With DFT-PBEsol, we obtain for an ordered AlP₀.₈Sb₀.₂(010) slab in Cm (4.0 Å slab) an electron affinity of 3.8 eV.
With DFT-PBEsol, we obtain for the (10-11) surface of HfTa2Nb2 in R-3m (11.7 Å film) a surface energy of 2.7 J/m².
With HISS, we obtain for a NiCo₂Fe₃(112̄0) slab in P3m1 (3.7 Å slab) (remark: not the ground state) a largest spin moment on one atom of 3.290 μB.
Calculations on a CoTiGe(100) slab in Pnma (12.3 Å slab) with DFT (LDA) yield a density of states within about 0.2 eV of the Fermi level of 0.676 states/eV per atom.
With hybrid DFT (HSE06), we obtain for Pd₁₃Te₃ in Fd3̄m (remark: doubtful: it includes the strain energy of another functional's geometry) a formation energy of -0.4 eV per atom.
Calculations on a MnScCsBr₆(112̄0) slab in P312 (6.8 Å slab) with hybrid DFT (HSE06) yield a surface energy of 0.1 J/m².
With PET-OMAD-S (machine-learned potential), we obtain for a neutral Zn-on-Ag antisite defect (Zn_Ag) (site 1 of 7) in ZnAg₁₄Au in Amm2 (relative to the pure elements, supercell of 32 atoms) a formation energy of -0.2 eV.
With MACE-MPA-0 (machine-learned potential), we obtain for Zr₄MgN₅ in I4/m a formation energy of -1.6 eV per atom.
Calculations on NiFe₄Mn₂ in Imm2 with DFT (r2SCAN) yield a net magnetic moment of 2.7 μB per atom.
With DFT (r2SCAN), we obtain for ZnBeS₂ in Cm a hole mass (harmonic mean over directions) of 0.500 m_e.
In experiments on Mg2Si (Fm-3m), the band gap is 0.77 eV (cubic). Calculations on cubic magnesium silicide with DSH yield a theoretical widest gap near the Fermi level of 0.583 eV and a theoretical gap between filled and empty levels of 0.583 eV.
Calculations on an As dopant on an Al site (As_Al) in Al₂Ru in I4/mmm (1 in every 18 substituted) with DFT-PBEsol (remark: doubtful: the moment doesn't fit the electron count, so bands are partly filled on this k-mesh) yield a net spin moment of the cell of 0.814 μB and a largest spin moment on one atom of 0.098 μB.